Computed values

Crystal	System	Theory	Remark	Result
cubic GaP	platinum atom occupying a gallium lattice site, charge +1, spin 1, about Cs symmetry, nucleus: P with 4 Ga at 2.36 Å, 5.95 Å from the atom with the most spin, mean of 2 alike	DD-PBE0 on HSE06 geometries	the ground state is unsure	spin density integrated over the atom's Voronoi cell 0.028 electrons
elementary step TiF4(ads) + H(ads) → TiF3(ads) + HF(ads) on C54-TiSi2(111) (Si termination) precovered with 17.6 H nm⁻²	surface cell area 1.36 nm²	harmonic transition-state theory on optB88-vdW//rev-vdW-DF2	the same calculation in rev-vdW-DF2 missed its lab check on clean surfaces' barriers; the surface itself rearranges; the layer has a lower arrangement that the search missed; the barrier may be too high, as the path starts above the reactants' lowest state; the layer rearranges into a higher form than its reference, and a lower one may exist; the search may have missed a lower arrangement of the layer; may include a further rebuilding of the surface; a lower path, on which other bonds change too, may exist; the barrier may be too low, as DFT didn't follow the whole path; may be too fast, as any rise to the separated fragments isn't counted	log10 of the forward reaction rate per site in s⁻¹ at unit coverages and 200 °C -19.5; log10 of the forward reaction rate per site in s⁻¹ at unit coverages and 300 °C -14.0; log10 of the forward reaction rate per site in s⁻¹ at unit coverages and 400 °C -10.2